Simulation summary

Crystal; Case; Theory; Remark; Dopant segregation energy referenced to the mid-film site, negative when segregation is favored [eV per Sr]
a free-standing (101) film of 6 cation layers cut from tetragonal (P42/nmc) Hf0.5Zr0.5O2; indexed on a 3.6 × 3.6 × 5.2 Å cell, Hf and Zr in alternate planes, with 2 H2O taken up on each face, doped with 1 Sr for Hf and 1 O vacancy per 45 Å² cell, dopants in the second cation layer at the face with the higher vacuum level before doping; PBEsol on r2SCAN+rVV10 geometries; "the same calculation in r2SCAN+rVV10 missed its lab check; includes a lasting rearrangement of the host"; -0.401